linear response in PBEsol gives AlRe₂Si (No. 99) an electron-phonon coupling parameter λ_el-ph of 0.45.
linear response in PBEsol gives NbCaN₂ (No. 166) an electron-phonon coupling parameter λ_el-ph of 1.19.
linear response in PBEsol gives TlSc₃B (No. 221) an electron-phonon coupling parameter λ_el-ph of 0.73.
linear response in r2SCAN predicts that La₂CH (No. 166) has an electron-phonon coupling parameter λ_el-ph of 0.47.
linear response in PBEsol gives Th₂LaSb₃ (No. 164) an electron-phonon coupling parameter λ_el-ph of 0.25.
linear response in PBEsol gives Hf3Nb4Ag (P4/mmm) an electron-phonon coupling parameter λ_el-ph of 0.84.
linear response in PBEsol predicts that WTaCa₂N₄ (No. 187) has an electron-phonon coupling parameter λ_el-ph of 0.72.
linear response in r2SCAN gives IrAs₂ (No. 205) an electron-phonon coupling parameter λ_el-ph of 1.77.
linear response in PBEsol predicts that ThLa₄ (No. 166) has an electron-phonon coupling parameter λ_el-ph of 1.21.
linear response in PBEsol predicts that Sn₃AuBa (No. 129) has an electron-phonon coupling parameter λ_el-ph of 0.40.
linear response in PBEsol gives La5Mg (Cmmm) an electron-phonon coupling parameter λ_el-ph of 1.47.
linear response in PBEsol gives CuPt-type AgPt an electron-phonon coupling parameter λ_el-ph of 0.19.
linear response in r2SCAN gives Pt6ZnGa (Fm-3m) an electron-phonon coupling parameter λ_el-ph of 0.69.
linear response in PBEsol gives ZrAl3-type Pd3In (I4/mmm) an electron-phonon coupling parameter λ_el-ph of 0.07.
linear response in r2SCAN gives CuCoNb₄ (No. 124) an electron-phonon coupling parameter λ_el-ph of 0.92.
linear response in r2SCAN predicts that D023 Al₃Ti (No. 139) has an electron-phonon coupling parameter λ_el-ph of 0.15.